{"formula": "Mn₃Ti₂Lu", "sg": "P4/mmm", "xc": "PBEsol+DMFT", "largest lasting magnetic moment of any d shell in the paramagnetic regime [μB]": 1.146, "largest unscreened (instantaneous) d-shell local moment [μB]": 2.236, "QP mass enhancement": 2.013}
{"formula": "Sn₃Si₅", "sg": "R3m", "case": "pressure: 8 GPa", "xc": "DFT (r2SCAN)", "remark": "without LO-TO splitting", "ω_max(Γ) [cm⁻¹]": 509}
{"formula": "ScNbRuFe", "sg": "F-43m", "xc": "DFT (PBEsol)", "bulk modulus B [GPa]": 200}
{"formula": "Sr₄N₂Se", "sg": "Cmcm", "xc": "DFT (r2SCAN)", "enthalpy of formation [eV per atom]": -1.14}
{"formula": "LiInSi2O6", "sg": "C222", "xc": "DFT (PBEsol)", "lowest zone-center optical phonon frequency (negative if imaginary) [cm⁻¹]": 49.33, "direction-averaged optical dielectric constant": 2.637, "long-wavelength refractive index n∞ averaged over polarisation directions": 1.624}
{"formula": "PtRh₂YB", "sg": "P4/mmm", "xc": "hybrid DFT (HSE06)", "remark": "doubtful: it includes the strain energy of another functional's geometry", "enthalpy of formation [eV per atom]": -1.06}
{"formula": "Rh₂Zr", "sg": "P6₃/mmc", "case": "at the lattice parameters of NbRh₂", "xc": "N12", "electronic DOS in a window of about ±0.2 eV centered on the Fermi energy [states/eV per atom]": 0.492}
{"formula": "Zn₅Se₄Te", "sg": "I-4m2", "xc": "DFT (r2SCAN)", "calculated minimum direct energy gap [eV]": 1.575}